ωB97M-V//ωB97X-D3(BJ) gives the gas-phase dissociation WH2F2 → WH2F + F (remark: not checked against measurements; a ground state's spin is unsure) a bond strength (BDE, 0 K) of 5.83 eV.
ωB97M-V without VV10//ωB97X-D3(BJ) predicts that gaseous BCl2(dmp) (name: dichloro(3-dimethylaminopropyl)borane) (remark: not checked against measurements) has a mean electronic polarisability at zero frequency of 16.0 Å3.